Simulation summary

Be on Si's site next to Ti on Si's site in 4H-SiC (P63mc) (4H polytype, charge 0, spin 1, on the hexagonal site of Si and the quasi-cubic site of Si, about Cs symmetry, nucleus: C with 3 Si at 1.86 to 1.87 Å and 1 Be at 2.05 Å, with the most spin, mean of 2 alike) was studied in DD-PBE0 on HSE06 geometries, where its carbon-13 contact hyperfine coupling equals 24.7 MHz, its dipolar ¹³C hyperfine coupling constant T (A∥ = a_iso + 2T) equals 18.3 MHz and its Voronoi spin population of the atom equals 0.405 electrons.
Within PBEsol on HSE06 geometries, the Mg_Al-C_Al associate in corundum (Al₂O₃) (charge +3, spin 3/2, about C1 symmetry, nucleus: C with 3 O at 1.28 to 1.31 Å, part of the defect, 2.8 Å from the atom with the most spin) (remark: the ground state is unsure) is found to have a carbon-13 contact hyperfine coupling of -0.23 MHz, a dipolar ¹³C hyperfine coupling constant T (A∥ = a_iso + 2T) of 0.51 MHz and a Voronoi spin population of the atom of 0.006 electrons.
The B_C-B_C associate in cubic diamond (C) (charge -1, spin 1/2, about D3d symmetry, nucleus: C with 4 C at 1.54 Å, 4.95 Å from the atom with the most spin, mean of 6 alike) was studied in DD-PBE0 on HSE06 geometries, where its carbon-13 contact hyperfine coupling equals 1.72 MHz, its dipolar ¹³C hyperfine coupling constant T (A∥ = a_iso + 2T) equals 0.55 MHz and its Voronoi spin population of the atom equals 0.003 electrons.
C on N's site next to Ca on Al's site in wurtzite AlN (P63mc) (charge +1, spin 1/2, about Cs symmetry, nucleus: C with 3 Al at 1.97 to 1.98 Å and 1 Ca at 2.31 Å, part of the defect, 3.75 Å from the atom with the most spin) was studied in DD-PBE0 on HSE06 geometries (remark: this charge is never the stable one), where its carbon-13 contact hyperfine coupling equals -1.57 MHz, its dipolar ¹³C hyperfine coupling constant T (A∥ = a_iso + 2T) equals -30.3 MHz and its Voronoi spin population of the atom equals -0.005 electrons.